At the PBEsol+SOC level, AlIrCo (space group F-43m) (ferromagnetic alignment) shows a near-Fermi-level density of states (DOS, window half-width ≈ 0.4 eV) of 0.780 states/eV per atom, a maximum atom-resolved spin moment of 1.749 μB and a maximum on-site orbital magnetic moment (absolute value) of 0.127 μB.
At the HISS+SOC level, CdS (space group P3m1) shows a calculated smallest valence-to-conduction band gap at the same k-point of 2.571 eV. In the lab, CdS (hexagonal, P63mc) shows a band gap of 2.42 eV.
According to r2SCAN, BiSn3Cu4Ba2 (space group P-4m2) (-2% (100) biaxial strain) has a lattice parameter c of 10.66 Å, a volumetric mass density of 7.704 g/cm³, a mean nearest-neighbour distance of 2.811 Å, a distance from barium to the closest atom in its first coordination shell of 3.423 Å, a longest Ba–X distance (X = first-shell neighbor) of 3.806 Å and a perpendicular strain ε⊥ along the (100) normal of 1.917 %.
According to PBEsol, SbGaO3 (space group Pm-3m) (remark: doubtful) has a one-third of the trace of the high-frequency dielectric tensor of 11.02 and an orientationally averaged refractive index in the long-wavelength limit of 3.320.